1. amorphous InGaZnO4 bearing 6.9 OH groups per square nanometer, surface Zn atom (bonded to 3 O, and to N of the adsorbate; 1.2 Å below the adsorbate-free surface's top heavy atom) beside intact adsorbed pyridine, coverage 0.86 per nm²: r2SCAN ΔSCF on r2SCAN+rVV10 geometries (remark: its lab check passed, but had no case like this; one small patch, and a learned potential made the glass; the surface is metastable, as it has a lower form; its calibration, in a metal, may not carry over; a bond of the surface opens) Zn 2p3/2 core-electron binding energy (CEBE) from the adsorbate-free substrate's vacuum level on a scale anchored to one measured line 1025.86 eV
2. bare (10-10) facet of hexagonal wurtzite ZnO, surface Zn atom (bonded to 4 O; 0.8 Å below the surface's top heavy atom; one of 8 alike): r2SCAN ΔSCF on r2SCAN+rVV10 geometries (remark: its calibration, in a metal, may not carry over) Zn 2p3/2 ionization potential (IP, relative to vacuum, aligned to one experimental line) 1025.75 eV